WMoSi<sub>2</sub>C<sub>4</sub> [P3m1, No. 156], [0001] axis strained by +2%, remaining dimensions unchanged by PET-OMat-S (machine-learned potential) => lowest zone-center optical phonon frequency (negative if imaginary) 56.13 1/cm
VAu [P2<sub>1</sub>/m, No. 11] by PET-OMAD-S (machine-learned potential) => lowest zone-center optical phonon frequency (negative if imaginary) 39.50 1/cm
BSi<sub>2</sub>As [I-42d, No. 122], (001) in-plane biaxial strain of +1.5% by optB86b-vdW => lowest zone-center optical phonon frequency (negative if imaginary) 145.5 1/cm
ordered Cd<sub>0.75</sub>Zn<sub>0.25</sub>Se [R3m, No. 160], under 4 GPa pressure by r2SCAN => lowest zone-center optical phonon frequency (negative if imaginary) 20.28 1/cm
Ni<sub>2</sub>AgIn [P4/mmm, No. 123] by HSE12s => lowest zone-center optical phonon frequency (negative if imaginary) 92.98 1/cm
PbCdSnSe<sub>3</sub> [P3m1, No. 156], in the unit cell of PbCdSnS<sub>3</sub> by r2SCAN => lowest zone-center optical phonon frequency (negative if imaginary) 65.80 1/cm
K2MgCdP2 [P-4m2] by r2SCAN => lowest zone-center optical phonon frequency (negative if imaginary) 97.53 1/cm, average lattice thermal conductivity at 300 K 2.964 W/mK, lattice thermal conductivity perpendicular to the c axis at 300 K 3.720 W/mK, c-axis component of the lattice thermal conductivity tensor at 300 K 1.451 W/mK, average κ<sub>L</sub> at 300 K (isotopically pure) 2.996 W/mK
Ga<sub>2</sub>SeTe<sub>2</sub> [Imm2, No. 44] by r2SCAN => lowest zone-center optical phonon frequency (negative if imaginary) 50.87 1/cm, average high-frequency dielectric constant 8.185, directionally averaged long-wavelength refractive index 2.861
In2Si2O7 [C2/m], +2% uniaxial strain along [001] by SOGGA => lowest zone-center optical phonon frequency (negative if imaginary) 107.2 1/cm
indium phosphate [I-4, No. 82] by SevenNet-0+D3(BJ) (machine-learned potential) => lowest zone-center optical phonon frequency (negative if imaginary) 107.8 1/cm
Nb<sub>2</sub>FePtSn<sub>2</sub> [I-42d, No. 122], (100) in-plane biaxial strain of +3% by HSE06 => lowest zone-center optical phonon frequency (negative if imaginary) 83.13 1/cm
AlB2-type chromium diboride [P6/mmm, No. 191], ε<sub>biax</sub> = +2.25% in the (11-20) plane, all other strains zero by HSE06 => lowest zone-center optical phonon frequency (negative if imaginary) 390.4 1/cm
GaAlTe2 [P-6m2] by vdW-DF2 => lowest zone-center optical phonon frequency (negative if imaginary) 17.50 1/cm
ordered TaSi<sub>0.5</sub>Ge<sub>0.5</sub> [P2/m, No. 10] by HSE06 => lowest zone-center optical phonon frequency (negative if imaginary) -91.64 1/cm
BeMg3Te4 [Cm], -1.5% uniaxial strain along [010], other dimensions held by r2SCAN => lowest zone-center optical phonon frequency (negative if imaginary) 41.75 1/cm, average high-frequency dielectric constant 5.456, directionally averaged long-wavelength refractive index 2.336
La<sub>2</sub>Pd<sub>2</sub>PBiO<sub>2</sub> [P4mm, No. 99] by PET-OMAD-S (machine-learned potential) (remark: doubtful: it relaxed to a cell whose proportions differ from the given one's by over 8%) => lowest zone-center optical phonon frequency (negative if imaginary) -59.39 1/cm
KAgZnSeS [P-1, No. 2], in the unit cell of KAgCdSeS by PBEsol => lowest zone-center optical phonon frequency (negative if imaginary) -26.54 1/cm, average high-frequency dielectric constant 5.091, directionally averaged long-wavelength refractive index 2.256
TiAuAl [P-62m] by MACE-MPA-0 (machine-learned potential) => lowest zone-center optical phonon frequency (negative if imaginary) 72.59 1/cm
HfSeTe [P3m1, No. 156], uniaxial strain ε = +2.4% along [11-20] by r2SCAN+D3(BJ) => lowest zone-center optical phonon frequency (negative if imaginary) 16.34 1/cm
D022 VPd<sub>3</sub>, +1.5% shear deformation between [100] and [001] by r2SCAN => lowest zone-center optical phonon frequency (negative if imaginary) 142.9 1/cm
In<sub>4</sub>SbPBi<sub>2</sub> [I-4, No. 82] by PBEsol => lowest zone-center optical phonon frequency (negative if imaginary) 28.30 1/cm
IrCu [R-3m, No. 166] by PBEsol => lowest zone-center optical phonon frequency (negative if imaginary) 133.5 1/cm
GeSb2Se4 [R-3m], at 0.5 GPa by r2SCAN+rVV10 => lowest zone-center optical phonon frequency (negative if imaginary) 21.25 1/cm
CH4 [I-43m], at 0.5 GPa by PET-OMat-S+D3(BJ) (machine-learned potential) => lowest zone-center optical phonon frequency (negative if imaginary) 200.5 1/cm
orthorhombic Cu₂ZnTiS₂Se₂ [Fmm2, #42] by r2SCAN => lowest zone-center optical phonon frequency (negative if imaginary) 67.35 1/cm
TiPtNiZn [I-4m2, No. 119] by HSE06 => lowest zone-center optical phonon frequency (negative if imaginary) 138.5 1/cm
PbRuTeO6 [P312] by vdW-DF2 => lowest zone-center optical phonon frequency (negative if imaginary) 77.46 1/cm
LiAl<sub>2</sub>TaO<sub>6</sub> [Pnnm, No. 58] by MACE-MPA-0 (machine-learned potential) => lowest zone-center optical phonon frequency (negative if imaginary) -274.6 1/cm
Mg2Al2Te4Se [P-3m1], -0.5% uniaxial strain along [1-100] by HSE06+D3 => lowest zone-center optical phonon frequency (negative if imaginary) 23.93 1/cm
MgMoPt<sub>6</sub> [P4/mmm, No. 123] by PBEsol => lowest zone-center optical phonon frequency (negative if imaginary) 94.49 1/cm, phonon-limited basal-plane resistivity at 300 K 21.11 μΩ·cm, phonon-limited resistivity along the c axis at 300 K 52.55 μΩ·cm, electron-phonon coupling constant λ 0.265, average distance an electron travels between collisions at 300 K 6.446 nm
tantalum phosphide [I4<sub>1</sub>md, No. 109], uniaxial strain ε = -2.4% along [110] by PET-MAD-S 1.6+D3(BJ) (machine-learned potential) => lowest zone-center optical phonon frequency (negative if imaginary) 134.7 1/cm
SrInBi [P3m1, No. 156] by PET-OMat-S (machine-learned potential) => lowest zone-center optical phonon frequency (negative if imaginary) 83.89 1/cm